Relaxed structures from a DFT study of these cases:
- a 2-atom Rh cluster on hydroxylated monoclinic HfO2(-111), with 2.3 terminal OH and 2.3 bridging OH per nm²
- a single Rh adatom on hydroxylated monoclinic HfO2(-111), with 2.3 terminal OH and 2.3 bridging OH per nm²
- a 3-atom Rh cluster on hydroxylated monoclinic HfO2(-111), with 2.3 terminal OH and 2.3 bridging OH per nm²
- a 4-atom Rh cluster on hydroxylated monoclinic HfO2(-111), with 2.3 terminal OH and 2.3 bridging OH per nm²
- a 5-atom Rh cluster on hydroxylated monoclinic HfO2(-111), with 2.3 terminal OH and 2.3 bridging OH per nm²
- a 6-atom Rh cluster on hydroxylated monoclinic HfO2(-111), with 2.3 terminal OH and 2.3 bridging OH per nm²

They can include metastable forms and reference structures, such as a clean host or a free molecule. Learned potentials proposed many of the starting structures, and made any amorphous part.

A slab (H12Hf36O78Rh, net moment 1 μB), relaxed in r2SCAN+rVV10 with the first 45 atoms held:
127
Lattice="11.8704 0 0 -4.9449 11.0328 0 0 0 29.8" pbc="T T F"
H 5.752 0.768 2.002
H 0.146 4.445 2.002
H 6.412 8.123 2.002
O 6.536 0.736 2.554
O 0.931 4.414 2.554
O 7.197 8.091 2.554
H 7.313 2.318 2.788
H 1.708 5.995 2.788
H -3.897 9.673 2.788
O 7.826 3.063 3.194
O 2.221 6.74 3.194
O -3.384 10.418 3.194
O 10.59 0.437 3.717
O 4.985 4.115 3.717
O -0.62 7.792 3.717
O 4.18 0.523 3.891
O -1.425 4.201 3.891
O 4.84 7.878 3.891
O 1.743 1.993 4.308
Hf 9.5 2.306 4.263
O 8.008 5.67 4.308
Hf 3.895 5.984 4.263
O 2.403 9.348 4.308
Hf -1.71 9.662 4.263
Hf 6.26 0.164 4.484
O 8.253 0.694 4.527
Hf 3.756 2.563 4.467
Hf 0.655 3.842 4.484
O 2.648 4.372 4.527
Hf -1.849 6.241 4.467
Hf 6.92 7.519 4.484
O -2.957 8.05 4.527
Hf 4.416 9.918 4.467
Hf 0.508 0.409 4.787
Hf 6.773 4.087 4.787
Hf 1.168 7.764 4.787
O 5.818 2.115 5.187
O 0.212 5.793 5.187
O 6.478 9.47 5.187
O -0.556 2.245 5.378
O 5.71 5.923 5.378
O 0.105 9.6 5.378
O 8.502 3.201 5.728
O 2.897 6.879 5.728
O -2.708 10.556 5.728
O 3.693 2.759 6.436
O -1.906 6.44 6.435
O 4.364 10.128 6.435
O 6.611 0.155 6.796
O 1.008 3.822 6.789
O 7.273 7.507 6.784
O 0.205 0.298 6.941
O 6.471 3.974 6.942
O 0.863 7.649 6.944
Hf 5.477 1.986 7.314
Hf -0.11 5.655 7.297
Hf 6.151 9.336 7.297
Hf 5.994 5.957 7.543
O 4.222 0.406 7.629
Hf -0.269 2.277 7.551
O -1.378 4.089 7.629
O 4.883 7.769 7.613
Hf 0.39 9.634 7.56
O 9.621 1.683 7.67
Hf 8.516 3.497 7.745
O 4.021 5.358 7.674
Hf 2.908 7.164 7.746
O -1.588 9.038 7.676
Hf -2.697 10.85 7.756
Hf 8.36 0.114 7.982
Hf 2.764 3.783 7.999
Hf -2.85 7.474 7.982
O 8.036 5.477 8.347
O 2.446 9.153 8.332
O 1.76 1.796 8.365
O 7.242 1.955 8.522
O 1.631 5.621 8.511
O -3.977 9.309 8.508
O 4.532 2.992 8.849
O -1.063 6.681 8.844
O 5.204 10.366 8.851
O -0.307 2.499 9.596
O 5.986 6.229 9.572
O 0.386 9.841 9.594
O 8.809 3.524 9.912
O 3.197 7.2 9.912
O -2.418 10.884 9.938
O 2.409 3.65 10.107
O -3.186 7.336 10.083
O 3.077 11.011 10.096
Hf 1.453 1.68 10.525
Hf 7.733 5.374 10.494
Hf 2.134 9.012 10.481
O 5.584 1.352 10.659
O -0.026 5.053 10.733
O 6.249 8.754 10.729
Hf 7.58 1.946 10.758
Hf 1.964 5.604 10.805
Hf -1.121 6.88 10.808
Hf -3.636 9.285 10.807
Hf 5.14 10.568 10.816
Hf 4.474 3.283 10.863
O 6.505 3.787 10.918
O 0.218 0.096 11.02
Hf -1.274 3.466 11.048
Hf 5.001 7.159 11.035
O 0.891 7.424 10.988
Hf -0.625 10.775 11.087
O 9.585 1.575 11.443
O 4.042 5.28 11.414
O -1.566 8.898 11.419
O -2.353 5.335 11.578
O 3.925 9.013 11.573
O 3.193 1.648 11.655
O 0.385 2.705 12.116
O 6.674 6.388 12.092
O 1.115 9.939 12.091
H 0.907 3.446 12.521
H 7.188 7.129 12.505
H 1.599 10.6 12.611
O 1.686 5.004 12.729
O 7.942 8.701 12.734
O 7.156 1.537 12.813
Rh 5.025 1.665 12.82
H 2.472 4.959 13.28
H -3.146 8.673 13.29
H 7.801 1.667 13.513

A slab (H12Hf36O78Rh, net moment 1 μB), relaxed in r2SCAN+rVV10 with the first 45 atoms held:
127
Lattice="11.8704 0 0 -4.9449 11.0328 0 0 0 29.8" pbc="T T F"
H 5.752 0.768 2.002
H 0.146 4.445 2.002
H 6.412 8.123 2.002
O 6.536 0.736 2.554
O 0.931 4.414 2.554
O 7.197 8.091 2.554
H 7.313 2.318 2.788
H 1.708 5.995 2.788
H -3.897 9.673 2.788
O 7.826 3.063 3.194
O 2.221 6.74 3.194
O -3.384 10.418 3.194
O 10.59 0.437 3.717
O 4.985 4.115 3.717
O -0.62 7.792 3.717
O 4.18 0.523 3.891
O -1.425 4.201 3.891
O 4.84 7.878 3.891
O 1.743 1.993 4.308
Hf 9.5 2.306 4.263
O 8.008 5.67 4.308
Hf 3.895 5.984 4.263
O 2.403 9.348 4.308
Hf -1.71 9.662 4.263
Hf 6.26 0.164 4.484
O 8.253 0.694 4.527
Hf 3.756 2.563 4.467
Hf 0.655 3.842 4.484
O 2.648 4.372 4.527
Hf -1.849 6.241 4.467
Hf 6.92 7.519 4.484
O -2.957 8.05 4.527
Hf 4.416 9.918 4.467
Hf 0.508 0.409 4.787
Hf 6.773 4.087 4.787
Hf 1.168 7.764 4.787
O 5.818 2.115 5.187
O 0.212 5.793 5.187
O 6.478 9.47 5.187
O -0.556 2.245 5.378
O 5.71 5.923 5.378
O 0.105 9.6 5.378
O 8.502 3.201 5.728
O 2.897 6.879 5.728
O -2.708 10.556 5.728
O 3.712 2.784 6.431
O -1.9 6.462 6.438
O 4.361 10.136 6.429
O 6.616 0.148 6.792
O 1.008 3.84 6.779
O 7.274 7.502 6.794
O 0.199 0.297 6.948
O 6.479 3.982 6.942
O 0.864 7.652 6.944
Hf 5.497 1.981 7.296
Hf -0.114 5.662 7.297
Hf 6.142 9.338 7.304
Hf 5.995 5.961 7.546
O 4.23 0.415 7.599
Hf -0.262 2.285 7.551
O -1.386 4.095 7.586
O 4.879 7.761 7.596
Hf 0.389 9.637 7.554
O 9.641 1.679 7.73
Hf 8.518 3.498 7.748
O 4.019 5.366 7.685
O -1.582 9.034 7.686
Hf -2.696 10.855 7.741
Hf 2.902 7.174 7.757
Hf 8.363 0.104 7.996
Hf 2.755 3.804 7.975
Hf -2.849 7.472 7.997
O 1.789 1.811 8.309
O 8.037 5.48 8.363
O 2.413 9.15 8.362
O 7.245 1.956 8.508
O 1.622 5.628 8.52
O -3.962 9.299 8.5
O 4.552 3.01 8.843
O 5.131 10.259 8.85
O -1.066 6.659 8.876
O -0.205 2.69 9.564
O 6 6.254 9.583
O 0.373 9.895 9.596
O 8.817 3.553 9.92
O 3.191 7.205 9.925
O -2.34 10.915 9.884
O 2.443 3.671 10.08
O -3.185 7.367 10.118
O 3.078 11.014 10.109
O 0.157 0.155 10.435
Hf 1.536 1.708 10.463
Hf 7.744 5.386 10.505
Hf 2.122 9.04 10.519
O 5.609 1.403 10.736
Hf 7.59 1.94 10.797
Hf 4.518 3.241 10.804
O -0.006 5.078 10.849
Hf 1.982 5.596 10.839
Hf -1.115 6.911 10.837
O 6.276 8.768 10.824
Hf -3.624 9.368 10.75
Hf 5.132 10.579 10.84
Hf -1.274 3.481 11.019
O 6.526 3.793 10.999
Hf 4.993 7.173 11.042
O 0.905 7.449 11.036
Hf -0.597 10.846 11.064
O 9.664 1.598 11.371
O 4.069 5.272 11.419
O -1.579 8.938 11.427
O 3.314 1.714 11.567
O -2.353 5.362 11.583
O 3.906 8.996 11.586
O 6.672 6.387 12.129
O 1.079 10.076 12.117
O 0.346 2.521 12.168
H 1.601 10.82 12.514
Rh 0.538 0.25 12.592
H 0.895 3.206 12.626
H 7.16 7.083 12.597
O 7.322 1.359 12.73
O 1.75 4.877 12.737
O -3.944 9.22 12.861
H 8.109 1.321 13.28
H 2.558 4.855 13.257
H -3.103 9.166 13.329

A slab (H12Hf36O78Rh, net moment 1 μB), relaxed in r2SCAN+rVV10 with the first 45 atoms held:
127
Lattice="11.8704 0 0 -4.9449 11.0328 0 0 0 29.8" pbc="T T F"
H 5.752 0.768 2.002
H 0.146 4.445 2.002
H 6.412 8.123 2.002
O 6.536 0.736 2.554
O 0.931 4.414 2.554
O 7.197 8.091 2.554
H 7.313 2.318 2.788
H 1.708 5.995 2.788
H -3.897 9.673 2.788
O 7.826 3.063 3.194
O 2.221 6.74 3.194
O -3.384 10.418 3.194
O 10.59 0.437 3.717
O 4.985 4.115 3.717
O -0.62 7.792 3.717
O 4.18 0.523 3.891
O -1.425 4.201 3.891
O 4.84 7.878 3.891
O 1.743 1.993 4.308
Hf 9.5 2.306 4.263
O 8.008 5.67 4.308
Hf 3.895 5.984 4.263
O 2.403 9.348 4.308
Hf -1.71 9.662 4.263
Hf 6.26 0.164 4.484
O 8.253 0.694 4.527
Hf 3.756 2.563 4.467
Hf 0.655 3.842 4.484
O 2.648 4.372 4.527
Hf -1.849 6.241 4.467
Hf 6.92 7.519 4.484
O -2.957 8.05 4.527
Hf 4.416 9.918 4.467
Hf 0.508 0.409 4.787
Hf 6.773 4.087 4.787
Hf 1.168 7.764 4.787
O 5.818 2.115 5.187
O 0.212 5.793 5.187
O 6.478 9.47 5.187
O -0.556 2.245 5.378
O 5.71 5.923 5.378
O 0.105 9.6 5.378
O 8.502 3.201 5.728
O 2.897 6.879 5.728
O -2.708 10.556 5.728
O 3.704 2.775 6.431
O -1.91 6.453 6.435
O 4.372 10.136 6.434
O 6.616 0.145 6.794
O 1.004 3.834 6.779
O 7.28 7.516 6.799
O 0.199 0.295 6.947
O 6.473 3.98 6.941
O 0.861 7.654 6.943
Hf 5.493 1.978 7.295
Hf -0.116 5.658 7.288
Hf 6.156 9.337 7.296
Hf -0.266 2.281 7.549
Hf 5.995 5.961 7.546
O 4.23 0.413 7.593
O -1.386 4.087 7.603
O 4.884 7.765 7.582
Hf 0.382 9.633 7.575
O 9.631 1.668 7.713
O 4.028 5.362 7.696
Hf 2.907 7.175 7.749
O -1.597 9.04 7.684
Hf 8.514 3.487 7.752
Hf -2.692 10.871 7.751
Hf 8.353 0.102 7.989
Hf 2.752 3.796 7.978
Hf -2.853 7.48 8.001
O 1.764 1.815 8.335
O 2.434 9.15 8.347
O 8.032 5.47 8.356
O 7.232 1.948 8.509
O 1.628 5.633 8.501
O -3.972 9.325 8.544
O 4.55 3.001 8.844
O -1.076 6.665 8.841
O 5.169 10.264 8.87
O -0.264 2.585 9.575
O 6.015 6.297 9.584
O 0.373 9.847 9.605
O 8.799 3.529 9.925
O 3.213 7.202 9.915
O -2.33 10.948 9.88
O 2.442 3.676 10.07
O -3.211 7.352 10.113
O 3.072 11.016 10.091
Hf 1.461 1.71 10.524
Hf 7.754 5.369 10.49
Hf 2.113 9.03 10.499
O 0.189 0.127 10.769
O 5.56 1.406 10.79
Hf 7.573 1.923 10.803
Hf 4.511 3.256 10.804
O -0.002 5.056 10.755
Hf 1.988 5.607 10.802
Hf -1.105 6.872 10.797
Hf -3.561 9.386 10.783
Hf 5.142 10.571 10.818
Hf -1.266 3.47 11.038
O 6.505 3.79 10.956
O 0.914 7.428 11.009
O 6.341 8.777 11.018
Hf 5.007 7.171 11.051
Hf -0.608 10.822 11.149
O -1.536 8.836 11.324
O 9.659 1.562 11.398
O 4.074 5.28 11.415
O -2.35 5.341 11.583
O 3.924 9.002 11.557
O 3.238 1.829 11.686
O 0.385 2.716 12.125
O 6.655 6.298 12.14
O 1.123 10.043 12.11
H 0.913 3.466 12.516
H 1.623 10.78 12.537
O 7.315 1.386 12.744
O 1.719 4.979 12.725
H 7.16 6.896 12.7
Rh 2.414 0.388 12.884
O -3.485 9.596 12.939
H -2.752 9.029 13.215
H 8.113 1.359 13.278
H 2.514 4.934 13.262

A slab (H12Hf36O78Rh, net moment 1 μB), relaxed in r2SCAN+rVV10 with the first 45 atoms held:
127
Lattice="11.8704 0 0 -4.9449 11.0328 0 0 0 29.8" pbc="T T F"
H 5.752 0.768 2.002
H 0.146 4.445 2.002
H 6.412 8.123 2.002
O 6.536 0.736 2.554
O 0.931 4.414 2.554
O 7.197 8.091 2.554
H 7.313 2.318 2.788
H 1.708 5.995 2.788
H -3.897 9.673 2.788
O 7.826 3.063 3.194
O 2.221 6.74 3.194
O -3.384 10.418 3.194
O 10.59 0.437 3.717
O 4.985 4.115 3.717
O -0.62 7.792 3.717
O 4.18 0.523 3.891
O -1.425 4.201 3.891
O 4.84 7.878 3.891
O 1.743 1.993 4.308
Hf 9.5 2.306 4.263
O 8.008 5.67 4.308
Hf 3.895 5.984 4.263
O 2.403 9.348 4.308
Hf -1.71 9.662 4.263
Hf 6.26 0.164 4.484
O 8.253 0.694 4.527
Hf 3.756 2.563 4.467
Hf 0.655 3.842 4.484
O 2.648 4.372 4.527
Hf -1.849 6.241 4.467
Hf 6.92 7.519 4.484
O -2.957 8.05 4.527
Hf 4.416 9.918 4.467
Hf 0.508 0.409 4.787
Hf 6.773 4.087 4.787
Hf 1.168 7.764 4.787
O 5.818 2.115 5.187
O 0.212 5.793 5.187
O 6.478 9.47 5.187
O -0.556 2.245 5.378
O 5.71 5.923 5.378
O 0.105 9.6 5.378
O 8.502 3.201 5.728
O 2.897 6.879 5.728
O -2.708 10.556 5.728
O 3.7 2.764 6.434
O -1.901 6.454 6.433
O 4.353 10.115 6.434
O 6.614 0.144 6.79
O 1.009 3.829 6.785
O 7.271 7.509 6.799
O 0.208 0.299 6.94
O 6.47 3.974 6.943
O 0.866 7.656 6.939
Hf 5.496 1.975 7.296
Hf -0.114 5.657 7.296
Hf 6.138 9.338 7.314
Hf -0.269 2.278 7.543
O 4.229 0.412 7.623
O -1.382 4.093 7.605
Hf 5.997 5.955 7.561
O 4.884 7.761 7.626
Hf 0.394 9.631 7.55
O 9.627 1.68 7.678
Hf 8.513 3.491 7.745
O 4.018 5.359 7.678
O -1.586 9.038 7.673
Hf -2.694 10.855 7.744
Hf 2.907 7.175 7.756
Hf 8.371 0.108 7.997
Hf 2.757 3.8 7.979
Hf -2.849 7.473 7.981
O 1.771 1.798 8.35
O 8.052 5.473 8.335
O 2.421 9.149 8.367
O 7.238 1.946 8.508
O 1.629 5.634 8.505
O -3.965 9.314 8.518
O 4.545 3 8.845
O 5.194 10.346 8.847
O -1.059 6.685 8.852
O -0.277 2.563 9.568
O 5.994 6.166 9.593
O 0.358 9.864 9.593
O 8.806 3.523 9.913
O 3.191 7.204 9.939
O -2.397 10.879 9.914
O 2.423 3.666 10.078
O -3.185 7.339 10.091
O 3.073 11.011 10.101
Hf 1.473 1.7 10.494
Hf 7.744 5.335 10.481
Hf 2.118 9.036 10.526
O 5.584 1.38 10.739
O -0.012 5.082 10.737
O 6.252 8.708 10.659
Hf 7.576 1.927 10.803
Hf 4.489 3.206 10.806
Hf 1.975 5.608 10.805
Hf -1.121 6.894 10.815
Hf -3.622 9.303 10.756
O 0.243 0.117 10.908
Hf 5.141 10.643 10.86
Hf -1.258 3.484 11.033
O 6.504 3.749 10.988
O 0.885 7.456 11.018
Hf -0.606 10.823 11.047
Hf 4.985 7.101 11.086
O 9.654 1.604 11.413
O 4.045 5.223 11.42
O -1.619 8.931 11.443
O 3.256 1.664 11.573
O -2.337 5.342 11.569
O 3.86 9.005 11.648
O 0.417 2.715 12.09
O 6.722 6.262 12.093
O 1.053 10.065 12.114
H 0.931 3.46 12.499
H 1.577 10.813 12.511
H 7.208 6.915 12.62
O 7.304 1.306 12.724
O 1.685 5.015 12.731
O 7.82 8.918 12.813
Rh 5.692 9.033 12.812
H 8.096 1.246 13.265
H 2.473 4.979 13.28
H -3.412 9.049 13.518

A slab (H12Hf36O78Rh, net moment 1 μB), relaxed in PBEsol with the first 45 atoms held:
127
Lattice="11.8704 0 0 -4.9449 11.0328 0 0 0 29.8" pbc="T T F"
H 5.752 0.768 2.002
H 0.146 4.445 2.002
H 6.412 8.123 2.002
O 6.536 0.736 2.554
O 0.931 4.414 2.554
O 7.197 8.091 2.554
H 7.313 2.318 2.788
H 1.708 5.995 2.788
H -3.897 9.673 2.788
O 7.826 3.063 3.194
O 2.221 6.74 3.194
O -3.384 10.418 3.194
O 10.59 0.437 3.717
O 4.985 4.115 3.717
O -0.62 7.792 3.717
O 4.18 0.523 3.891
O -1.425 4.201 3.891
O 4.84 7.878 3.891
O 1.743 1.993 4.308
Hf 9.5 2.306 4.263
O 8.008 5.67 4.308
Hf 3.895 5.984 4.263
O 2.403 9.348 4.308
Hf -1.71 9.662 4.263
Hf 6.26 0.164 4.484
O 8.253 0.694 4.527
Hf 3.756 2.563 4.467
Hf 0.655 3.842 4.484
O 2.648 4.372 4.527
Hf -1.849 6.241 4.467
Hf 6.92 7.519 4.484
O -2.957 8.05 4.527
Hf 4.416 9.918 4.467
Hf 0.508 0.409 4.787
Hf 6.773 4.087 4.787
Hf 1.168 7.764 4.787
O 5.818 2.115 5.187
O 0.212 5.793 5.187
O 6.478 9.47 5.187
O -0.556 2.245 5.378
O 5.71 5.923 5.378
O 0.105 9.6 5.378
O 8.502 3.201 5.728
O 2.897 6.879 5.728
O -2.708 10.556 5.728
O 3.706 2.782 6.43
O -1.91 6.459 6.436
O 4.374 10.141 6.433
O 6.618 0.148 6.795
O 1.006 3.84 6.779
O 7.283 7.519 6.801
O 0.2 0.297 6.944
O 6.479 3.984 6.938
O 0.865 7.654 6.941
Hf 5.491 1.973 7.288
Hf -0.12 5.655 7.28
Hf 6.157 9.331 7.289
Hf -0.26 2.286 7.547
Hf 5.999 5.967 7.544
O 4.227 0.414 7.578
O -1.391 4.089 7.589
O 4.879 7.765 7.566
Hf 0.385 9.636 7.572
O 9.634 1.671 7.722
O 4.032 5.366 7.705
Hf 2.902 7.177 7.75
O -1.595 9.043 7.685
Hf 8.51 3.489 7.751
Hf -2.7 10.873 7.752
Hf 8.356 0.107 7.989
Hf 2.755 3.803 7.981
Hf -2.851 7.493 8.011
O 1.759 1.82 8.331
O 2.43 9.15 8.349
O 8.028 5.472 8.364
O 7.231 1.95 8.509
O 1.626 5.632 8.504
O -3.974 9.327 8.547
O 4.551 2.995 8.841
O -1.075 6.661 8.839
O 5.165 10.245 8.866
O -0.265 2.609 9.571
O 6.023 6.333 9.578
O 0.369 9.854 9.598
O 8.8 3.532 9.927
O 3.215 7.202 9.914
O -2.316 10.951 9.861
O 2.451 3.679 10.068
O -3.2 7.367 10.121
O 3.076 11.023 10.081
Hf 1.458 1.716 10.527
Hf 7.758 5.372 10.489
Hf 2.11 9.032 10.499
O 0.178 0.138 10.73
O 5.561 1.419 10.795
Hf 7.581 1.928 10.786
Hf 4.511 3.251 10.8
O 0.003 5.07 10.77
Hf 1.997 5.613 10.793
Hf -1.106 6.872 10.793
Hf -3.548 9.416 10.793
Hf 5.141 10.572 10.809
Hf -1.255 3.475 11.045
O 6.503 3.795 10.959
O 0.918 7.432 11.019
Hf 5.012 7.176 11.055
O 6.358 8.795 11.069
Hf -0.598 10.82 11.144
O -1.523 8.842 11.341
O 9.656 1.565 11.402
O 4.075 5.287 11.423
O 3.927 9.005 11.541
O -2.348 5.347 11.575
O 3.238 1.827 11.701
O 0.397 2.739 12.117
O 6.655 6.296 12.137
O 1.136 10.07 12.095
H 0.946 3.53 12.485
H 1.652 10.86 12.484
O 7.314 1.298 12.711
O 1.725 4.909 12.701
H 7.165 6.941 12.658
Rh 2.354 0.392 12.816
O -3.412 9.6 12.972
H 8.14 1.243 13.22
H 2.545 4.831 13.217
H -2.627 9.06 13.202

A slab (H12Hf36O78Rh, net moment 1 μB), relaxed in rev-vdW-DF2 with the first 45 atoms held:
127
Lattice="11.8704 0 0 -4.9449 11.0328 0 0 0 29.8" pbc="T T F"
H 5.752 0.768 2.002
H 0.146 4.445 2.002
H 6.412 8.123 2.002
O 6.536 0.736 2.554
O 0.931 4.414 2.554
O 7.197 8.091 2.554
H 7.313 2.318 2.788
H 1.708 5.995 2.788
H -3.897 9.673 2.788
O 7.826 3.063 3.194
O 2.221 6.74 3.194
O -3.384 10.418 3.194
O 10.59 0.437 3.717
O 4.985 4.115 3.717
O -0.62 7.792 3.717
O 4.18 0.523 3.891
O -1.425 4.201 3.891
O 4.84 7.878 3.891
O 1.743 1.993 4.308
Hf 9.5 2.306 4.263
O 8.008 5.67 4.308
Hf 3.895 5.984 4.263
O 2.403 9.348 4.308
Hf -1.71 9.662 4.263
Hf 6.26 0.164 4.484
O 8.253 0.694 4.527
Hf 3.756 2.563 4.467
Hf 0.655 3.842 4.484
O 2.648 4.372 4.527
Hf -1.849 6.241 4.467
Hf 6.92 7.519 4.484
O -2.957 8.05 4.527
Hf 4.416 9.918 4.467
Hf 0.508 0.409 4.787
Hf 6.773 4.087 4.787
Hf 1.168 7.764 4.787
O 5.818 2.115 5.187
O 0.212 5.793 5.187
O 6.478 9.47 5.187
O -0.556 2.245 5.378
O 5.71 5.923 5.378
O 0.105 9.6 5.378
O 8.502 3.201 5.728
O 2.897 6.879 5.728
O -2.708 10.556 5.728
O 3.7 2.777 6.446
O -1.915 6.455 6.45
O 4.368 10.137 6.449
O 6.62 0.144 6.811
O 1.01 3.835 6.794
O 7.285 7.517 6.816
O 0.198 0.292 6.964
O 6.474 3.978 6.956
O 0.86 7.651 6.959
Hf 5.492 1.976 7.31
Hf -0.117 5.656 7.302
Hf 6.155 9.334 7.312
O 4.226 0.411 7.612
Hf -0.262 2.281 7.574
O -1.391 4.086 7.62
Hf 5.998 5.962 7.571
O 4.879 7.762 7.596
Hf 0.385 9.631 7.602
O 9.633 1.661 7.734
O 4.03 5.356 7.717
O -1.598 9.034 7.702
Hf 8.508 3.481 7.77
Hf 2.9 7.168 7.769
Hf -2.7 10.865 7.771
Hf 8.352 0.097 8.022
Hf 2.751 3.792 8.013
Hf -2.854 7.478 8.037
O 1.762 1.812 8.367
O 8.03 5.465 8.393
O 2.433 9.143 8.381
O 7.227 1.943 8.545
O 1.622 5.626 8.537
O -3.977 9.32 8.585
O 4.555 2.993 8.883
O -1.07 6.657 8.879
O 5.168 10.246 8.91
O -0.273 2.584 9.614
O 6.01 6.304 9.625
O 0.365 9.839 9.643
O -2.319 10.945 9.912
O 8.803 3.522 9.964
O 3.219 7.192 9.953
O 2.444 3.668 10.12
O 3.069 11.011 10.137
O -3.207 7.349 10.163
Hf 7.757 5.361 10.539
Hf 2.112 9.019 10.547
Hf 1.461 1.702 10.573
O 0.18 0.124 10.803
O 5.558 1.397 10.84
O 0.002 5.047 10.809
Hf -1.105 6.86 10.846
Hf -3.553 9.39 10.846
Hf 7.576 1.916 10.861
Hf 4.51 3.242 10.857
Hf 1.994 5.6 10.865
Hf 5.137 10.56 10.869
O 6.503 3.785 11.015
Hf -1.265 3.458 11.101
Hf 5.008 7.161 11.118
O 0.915 7.422 11.075
O 6.347 8.774 11.1
Hf -0.608 10.807 11.208
O -1.528 8.827 11.393
O 9.655 1.551 11.47
O 4.075 5.27 11.488
O -2.352 5.332 11.65
O 3.917 8.991 11.623
O 3.235 1.816 11.77
O 0.389 2.708 12.19
O 6.66 6.282 12.21
O 1.126 10.035 12.174
H 0.923 3.471 12.586
H 1.632 10.789 12.599
O 7.304 1.362 12.811
O 1.715 4.96 12.797
H 7.173 6.89 12.768
Rh 2.369 0.372 12.921
O -3.457 9.568 13.037
H 2.515 4.911 13.345
H -2.713 8.996 13.314
H 8.107 1.334 13.356

A slab (H12Hf36O78Rh, net moment 1 μB), relaxed in r2SCAN+rVV10 with the first 45 atoms held:
127
Lattice="11.8704 0 0 -4.9449 11.0328 0 0 0 29.8" pbc="T T F"
H 5.752 0.768 2.002
H 0.146 4.445 2.002
H 6.412 8.123 2.002
O 6.536 0.736 2.554
O 0.931 4.414 2.554
O 7.197 8.091 2.554
H 7.313 2.318 2.788
H 1.708 5.995 2.788
H -3.897 9.673 2.788
O 7.826 3.063 3.194
O 2.221 6.74 3.194
O -3.384 10.418 3.194
O 10.59 0.437 3.717
O 4.985 4.115 3.717
O -0.62 7.792 3.717
O 4.18 0.523 3.891
O -1.425 4.201 3.891
O 4.84 7.878 3.891
O 1.743 1.993 4.308
Hf 9.5 2.306 4.263
O 8.008 5.67 4.308
Hf 3.895 5.984 4.263
O 2.403 9.348 4.308
Hf -1.71 9.662 4.263
Hf 6.26 0.164 4.484
O 8.253 0.694 4.527
Hf 3.756 2.563 4.467
Hf 0.655 3.842 4.484
O 2.648 4.372 4.527
Hf -1.849 6.241 4.467
Hf 6.92 7.519 4.484
O -2.957 8.05 4.527
Hf 4.416 9.918 4.467
Hf 0.508 0.409 4.787
Hf 6.773 4.087 4.787
Hf 1.168 7.764 4.787
O 5.818 2.115 5.187
O 0.212 5.793 5.187
O 6.478 9.47 5.187
O -0.556 2.245 5.378
O 5.71 5.923 5.378
O 0.105 9.6 5.378
O 8.502 3.201 5.728
O 2.897 6.879 5.728
O -2.708 10.556 5.728
O 3.71 2.78 6.434
O -1.903 6.45 6.432
O 4.355 10.131 6.436
O 6.62 0.16 6.797
O 1.012 3.821 6.795
O 7.27 7.511 6.78
O 0.201 0.3 6.942
O 6.465 3.974 6.947
O 0.869 7.658 6.938
Hf 5.496 1.98 7.296
Hf -0.112 5.653 7.294
Hf 6.148 9.335 7.29
Hf 6.002 5.957 7.549
Hf 0.39 9.638 7.54
O 4.222 0.411 7.582
Hf -0.277 2.276 7.577
O -1.375 4.091 7.599
O 4.879 7.765 7.607
O 9.615 1.684 7.681
O 4.026 5.346 7.711
Hf 2.908 7.164 7.75
O -1.577 9.04 7.692
Hf -2.7 10.852 7.749
Hf 8.516 3.515 7.754
Hf 8.358 0.129 8.002
Hf 2.748 3.782 7.989
Hf -2.853 7.477 7.978
O 8.032 5.492 8.339
O 1.775 1.79 8.352
O 2.43 9.146 8.352
O 7.239 1.969 8.541
O 1.625 5.627 8.51
O -3.978 9.311 8.5
O -1.045 6.687 8.843
O 5.191 10.345 8.845
O 4.51 2.913 8.865
O -0.291 2.483 9.607
O 6 6.258 9.575
O 0.412 9.971 9.573
O 8.878 3.586 9.884
O 3.182 7.205 9.923
O -2.39 10.868 9.92
O 2.41 3.66 10.089
O -3.159 7.358 10.068
O 3.051 11.022 10.114
Hf 1.454 1.67 10.503
Hf 7.725 5.382 10.53
Hf 2.156 9.052 10.482
Hf 7.645 2.022 10.797
Hf 4.482 3.21 10.813
O 6.452 3.8 10.772
O -0.044 5.081 10.787
Hf 1.971 5.595 10.806
Hf -1.09 6.927 10.801
O 6.268 8.732 10.752
Hf -3.616 9.279 10.81
Hf 5.159 10.547 10.802
O 0.254 0.071 11.016
O 5.678 1.405 10.972
Hf 4.999 7.146 11.034
O 0.908 7.467 11.018
Hf -0.595 10.85 11.04
Hf -1.269 3.458 11.15
O 9.666 1.476 11.331
O 4.051 5.237 11.395
O -1.526 8.95 11.444
O 3.263 1.65 11.557
O 3.921 9.005 11.574
O -2.362 5.52 11.683
O 0.464 2.687 12.11
O 6.645 6.395 12.124
O 1.033 9.973 12.14
H 0.964 3.428 12.533
H 7.173 7.146 12.516
O 1.713 5.047 12.747
O 7.975 8.648 12.731
H 0.777 9.242 12.714
O 7.677 2.307 12.932
Rh 8.683 4.087 12.881
H 8.304 1.668 13.294
H 2.517 5.002 13.271
H -3.1 8.6 13.267
